Calculated properties

- BaCa2Ga2Al3 (P63/mmc, hexagonal): r2SCAN+rVV10 energy of formation -0.48 eV/atom
- PrY7Pd40Sn8 (I4/mmm, tetragonal): r2SCAN density 9.80 g/cm³, energy above competing phases 24 meV/atom, states at Fermi level 0.16 per eV per atom
- X2-Sc2SiO5 (C2/c), (10-1) surface: r2SCAN adsorption energy of H2O on a metal or metalloid ion -1.16 eV, adsorption energy of CO on a metal or metalloid ion -0.45 eV, adsorption energy of CO on a metal or metalloid ion less that of H2O 0.71 eV
- Pd4Cu5Ge (P-1, triclinic): r2SCAN volume 13.2 Å³/atom
- Hf3CN2 (P-3m1, trigonal): r2SCAN volume 11.9 Å³/atom
- Rb4ThO4 (C2/m, monoclinic): r2SCAN net moment 0.00 μB/atom
- Y3ScO6 (Ia-3, cubic), vanadium at the Y position: the study of a defect (r2SCAN, against HSE06's band edges) defect's formation energy in mid-gap, under the growth that favours it 0.71 eV
- Cu3VO6 (Cmc21, orthorhombic): r2SCAN+U bulk modulus 60 GPa
- GdCuZn2 (Cmcm, orthorhombic): r2SCAN energy of formation -0.32 eV/atom
- BiMgO3 (R3): HSE06 calculated band gap 1.96 eV
- LuRh3B (Pm-3m), (110) surface: PBEsol work function 4.28 eV
- ZrMo2O8 (zirconium(IV) molybdate) (P-3m1, trigonal): r2SCAN density 3.71 g/cm³, energy above competing phases 6 meV/atom, cohesive energy 6.14 eV/atom; vs experiment: ZrMo2O8 (monoclinic, C2/c): density 4.771 g/cm³ (powder, X-ray density, X-ray diffraction)
- PtGa15Sn8O32 (P1), (010) surface: r2SCAN (remark: may be polar) surface energy 0.80 J/m2
- Ti12SnSb3 (Pmmm, orthorhombic), (012)-oriented surface: r2SCAN surface energy 1.68 J/m2
- Ag2TaNbO6 (P4/mmm, tetragonal), (001)-oriented surface: r2SCAN (remark: perhaps lowered by a distortion) surface energy 0.98 J/m2
- YFe5Al7 (Imm2, orthorhombic): r2SCAN spin polarisation of the current, negative for the minority spin 22 %, lowest plasma frequency of any direction 2.31 eV, highest plasma frequency of any direction 3.75 eV, resistivity times mean free path 22.0 10⁻¹⁶ Ω m², resistivity times mean free path, along the best axis 15.9 10⁻¹⁶ Ω m², resistivity times mean free path, along the worst axis 34.6 10⁻¹⁶ Ω m²